Compound	Space group	Method	Theoretical largest energy gap near the Fermi level [eV]	Theoretical energy gap between occupied and unoccupied states [eV]
orthorhombic InAlPSb	Pmm2	DD-r2SCANH	0.936	0.936